First-principles data

Calculations on tetragonal barium hydride iodide (001) with a D8m pentatungsten trisilicide (100) overlayer with r²SCAN+rVV10 yield a shortest distance across of 2.83 Å and an interface dipole of 0.35 eV. Calculations on P63/mmc Cr2AlC(0001) on P-4m2 InGaP2(100) [zincblende (110)] with r²SCAN+rVV10 with HSE06 band edges (remark: this method failed a lab check: a barrier's change between two metals on one substrate) yield an electron barrier of 0.69 eV and a hole barrier of 1.09 eV. Calculations on hexagonal terbium(10-11) with a cubic lanthanum tristannide (100) overlayer with r²SCAN+rVV10 yield a work of separation of 2.75 J/m², a shortest distance across of 3.04 Å and a contact potential of 1.25 eV. Calculations on Cr(110) on CoSi(001) (FeSi structure) with r²SCAN+rVV10 yield a spacing of 1.91 Å.